Simulation summary

bare TiN(100), W atom (bonded to 5 Cl, and to N of the surface) of intact adsorbed WCl5, coverage 0.86 per nm² by PBEsol ΔSCF on r2SCAN+rVV10 geometries (remark: not checked against measurements; about the mean of a spin-split line; less sure for a transition metal in a compound) → W 4f7/2 BE shift from W with 6 bonded F neighbors in WF6 vapor (WF of the adsorbate-free surface added) -10.26 eV
clean m-ZrO2(-111), W atom (in Cl5W; bonded to 5 Cl, and to O of the surface) of reacted WCl6 (split into Cl5W (on O and Zr) and Cl (on Zr)), at a coverage of 0.75/nm² by HSE06 ΔSCF on r2SCAN+rVV10 geometries (remark: not checked against measurements; other products may be lower; less sure, as electrons probably drifted into a level that the hole pulls down; less sure for a transition metal in a compound) → ΔE_B(W 4f7/2) relative to W bound to 6 Cl in WCl6(g) -1.71 eV
uncovered (110) face of molybdenum, W atom (in C10H24N3W; bonded to 3 N, and to Mo of the surface) of reacted W(NtBu)2(NMe2)2 (split into C10H24N3W (on Mo) and C2H6N (on Mo)), at a coverage of 0.65/nm² by r2SCAN ΔSCF on r2SCAN+rVV10 geometries (remark: not checked against measurements; other products may be lower; less sure for a transition metal in a compound) → core-level W 4f7/2 binding-energy shift (relative to W bonded to 4 N in gaseous W(NtBu)2(NMe2)2, after adding the adsorbate-free surface's work function) -1.57 eV, initial-state part of the W 4f7/2 shift (relative to W bonded to 4 N in gaseous W(NtBu)2(NMe2)2, after adding the adsorbate-free surface's work function) 1.12 eV, final-state (screening) part of the W 4f7/2 shift (relative to W bonded to 4 N in gaseous W(NtBu)2(NMe2)2, after adding the adsorbate-free surface's work function) -2.69 eV